Calculated properties

HSE06 predicts that a neutral missing S atom (4-fold site) in Co6SrS8 [#148] (30-atom cell, from the pure elements) (remark: doubtful: it includes the strain energy of another functional's geometry) has a defect formation energy of 2.84 eV. rMS-RPBEl predicts that a neutral missing Ni atom (site 1 of 2) in InNi6Sb [#187] (24-atom cell, from the pure elements) (remark: doubtful: it includes the strain energy of another functional's geometry) has a defect formation energy of 0.81 eV. SevenNet-0 (machine-learned potential) predicts that neutral Ni on the Sb site in Ni9SiSb2 [#123] (48-atom cell, from the pure elements) has a defect formation energy of 0.99 eV. PBEsol predicts that neutral As on the P site (site 3 of 3) in Al7P3As4 [#1] (28-atom cell, from the pure elements) has a defect formation energy of 0.30 eV. r2SCAN gives a neutral S self-interstitial in CuBaAsS4 [#82] (28-atom cell, from the pure elements) a defect formation energy of -0.09 eV. TM gives a neutral missing Br atom (4-fold site) in AgRbBr3 [#87] (30-atom cell, from the pure elements) (remark: doubtful: it includes the strain energy of another functional's geometry) a defect formation energy of 1.13 eV. PET-MAD-S 1.6 (machine-learned potential) predicts that a neutral missing Sr atom in Ga3InAu4Sr2 [#115] (30-atom cell, from the pure elements) has a defect formation energy of 3.37 eV. r2SCAN predicts that a neutral missing Ga atom (6-fold site) in Ga9Cu2Ca3 [#12] (28-atom cell, from the pure elements) has a defect formation energy of 1.14 eV. LDA gives a neutral N vacancy in Zr5N2 [P-1] (28-atom cell, N-rich) (remark: doubtful: it includes the strain energy of another functional's geometry) a defect formation energy of 4.91 eV. vdW-DF2 predicts that a neutral V vacancy in V2Ni13 [P-1] (30-atom cell, Ni-rich) (remark: doubtful: it includes the strain energy of another functional's geometry) has a defect formation energy of 1.06 eV. HSE06 gives a neutral Ta vacancy in TiTaCo2 [P4/mmm] (32-atom cell, from the pure elements) (remark: doubtful: it includes the strain energy of another functional's geometry) a defect formation energy of 3.31 eV. r2SCAN+rVV10 gives a neutral missing Cs atom (10-fold site) in MnCs3Cl5 [#140] (36-atom cell, from the pure elements) (remark: doubtful: it includes the strain energy of another functional's geometry) a defect formation energy of 5.16 eV.